DFT results

Crystal  Symmetry  Theory  Direct absorption edge (α = 1 μm⁻¹) [eV]  Calculated optical absorption onset relative to E_g [eV]  Direct absorption edge (α = 10 μm⁻¹) [eV]  α_direct at λ = 589 nm [per μm]  Maximum theoretical PV efficiency for a 0.5-micrometer-thick absorber (direct absorption only) [%]
C9H8N2S5  P-1, #2  r2SCAN+rVV10 shifted to the HSE06 gap  2.94  0.12  3.14  0.00  5.3